{"compound": "P substituting for Si at the (111) twin boundary in MnP-type NiSi", "system": "one solute atom per 1.14 nm²", "method": "RPBE", "remark": "not checked against measurements", "impurity segregation energy at the most favourable site with respect to a substitutional lattice site in bulk NiSi (negative = exothermic) [eV]": -0.35}